Calculated properties

crystal; theory; remark; result
single Ti atom adsorbed on Ir(111) at a biaxial strain of −3%; GGA-PBEsol; not checked against measurements; adatom migration barrier for hopping in the most favorable direction 0.340 eV
single Ti atom adsorbed on Mo(110) at a biaxial strain of −3%; RPBE; not checked against measurements; adatom migration barrier for hopping in the most favorable direction 0.315 eV
single Ta adatom on the Pt(100) surface; r²SCAN+rVV10; "this method missed its lab check on barriers; the adatom is metastable, as it's lower once it enters or rearranges the surface"; "adatom migration barrier for hopping in the most favorable direction 2.212 eV; E_exch, barrier for swapping with a top-layer atom 0.150 eV"
a single Co adatom on Au(111) under 3% of biaxial compression; GGA-PBEsol; not checked against measurements; adatom migration barrier for hopping in the most favorable direction 0.079 eV
single Ru adatom on Cu(111) with 0.25 ML Ti substituted into the top layer; r²SCAN+rVV10; "not checked against measurements; the added element's arrangement is assumed"; "adatom migration barrier for hopping in the most favorable direction 0.669 eV; E_exch, barrier for swapping with a top-layer atom 0.499 eV"
individual gold adatom on the surface of monolayer 1T-ZrS2; GGA-PBEsol; the same calculation in r2SCAN+rVV10 missed its lab check on barriers; adatom migration barrier for hopping in the most favorable direction 0.365 eV